DFT results

Task: estimate the a learned potential, harmonic, on a structure that the potential relaxed and DFT didn't result for sodalite-type C4A3.
Answer: lowest zone-center optical phonon frequency (MLIP, imaginary shown as negative) 65 cm^-1, ω<sub>max</sub>(Γ) (MLIP, no LO-TO splitting) 881 cm^-1, phonon ω<sub>min</sub> over cell-doubling q (ML potential, < 0 if imaginary) 77 cm^-1, frequency of the most unstable phonon mode with a machine-learned interatomic potential (negative, or 0 if all modes are stable) 0 cm^-1, maximum phonon frequency (machine-learning potential) 924 cm^-1 and average phonon frequency from a machine-learning interatomic potential 437 cm^-1